Calculated properties

Compound  Symmetry  Case  Functional  Result  experiment
ordered Cd0.5Zn0.5S  Pmn2_1  -  DD-RSH-CAM  theoretical minimum direct energy gap 3.101 eV  -
lanthanum oxide  P-3m1  at 8 GPa  HSE06  theoretical minimum direct energy gap 5.433 eV  La2O3 (C-form, Ia-3): optical gap 5.6 eV (film, onset of strong absorption, UV absorption edge)
Sr6SnGeNF  F-43m  on the lattice of Sr6SnPbNF  HSE06  theoretical minimum direct energy gap 0.420 eV  -
palladium diphosphide  C2/c  -2.4% uniaxial strain along [001], other dimensions held  LDA  theoretical minimum direct energy gap 0.659 eV  -
ordered MgSe0.5Te0.5  P4/mmm  -  LDA  theoretical minimum direct energy gap 0.820 eV  -
platinum(II) sulfide  P4_2/m  -4.5% uniaxial strain along [110], other dimensions held  TPSSh  theoretical minimum direct energy gap 1.072 eV  unstrained PtS (P42/mmc): band gap 0.64 eV (thermal gap)
zinc gallium telluride  P-42m  -  PBEsol  theoretical minimum direct energy gap 0.636 eV  ZnGa2Te4 (defect chalcopyrite, I-4): band gap 1.35 eV (298 K)
BeCd3S4  P-43m  -0.5% biaxial strain in the (001) plane  BLYP+D3(BJ)  theoretical minimum direct energy gap 1.771 eV  -
ordered InP0.2As0.8  I-4m2  +2.4% biaxial strain in the (001) plane  HSE06  theoretical minimum direct energy gap 0.235 eV  -
PbZn3STe3  R3m  -  HISS  theoretical minimum direct energy gap 1.421 eV; mh* (harmonic average over directions) 0.336 mₑ  -
MgP2Rb4  R-3m  -  HSEsol  theoretical minimum direct energy gap 1.204 eV; mh* (harmonic average over directions) 2.078 mₑ  -
Hf3TiRh4As4  P-43m  -  HSE06  theoretical minimum direct energy gap 1.377 eV  -
AgHgInSe3  Cm  -  HSE06  theoretical minimum direct energy gap 0.326 eV  -
KNa2LaI6  R3  +1% biaxial strain in the (0001) plane  HSE06  theoretical minimum direct energy gap 4.614 eV  -
Bi2GeO5  Cmc21  +0.75% biaxial strain in the (100) plane  PBEsol  theoretical minimum direct energy gap 2.458 eV  Bi2GeO5 (orthorhombic, Cmc21): optical gap 3.35 eV (powder, nanostructure, from absorption edge near 370 nm, nanosheet microflowers, UV-vis diffuse reflectance)
PbSe3TeZn3  P3m1  -  HISS  theoretical minimum direct energy gap 2.226 eV; mh* (harmonic average over directions) 0.381 mₑ  -
macedonite (lead titanate)  -  +1.5% uniaxial strain along [110], other dimensions held  DD-RSH-CAM  theoretical minimum direct energy gap 4.381 eV  -
N2ScY  Cmmm  -  HSE06  theoretical minimum direct energy gap 1.101 eV  -
ordered InP0.75Sb0.25  Amm2  -  LC-ωPBE  theoretical minimum direct energy gap 4.936 eV  -
CsAgBr2  R-3m  on the lattice of RbAgBr2  PBEsol  theoretical minimum direct energy gap 2.371 eV  -
Li7O6Ta  R3  +1.2% biaxial strain in the (0001) plane  HISS  theoretical minimum direct energy gap 7.155 eV  -
In2PS6Sb  Pmn2_1  -  HSE06  theoretical minimum direct energy gap 1.805 eV  -
SrCa3O4  Pm-3m  +1% biaxial strain in the (001) plane  RS-DDH  theoretical minimum direct energy gap 5.966 eV  -
Zn2SnSiN4  I-4  +1% biaxial strain in the (001) plane  PBEsol  theoretical minimum direct energy gap 1.509 eV  -